kuramite Cu3SnS4: theory against experiment

Density. Calculations give 5 g/cm³ with DFT-LDA, 4.66 g/cm³ with HSE06 hybrid DFT, 4.79 g/cm³ with r2SCAN+rVV10, 4.73 g/cm³ with r2SCAN meta-GGA, 4.87 g/cm³ with HSE06+D3 and 4.6 g/cm³ with GGA-PBE. Experiment gives 4.56 g/cm³ (kuramite).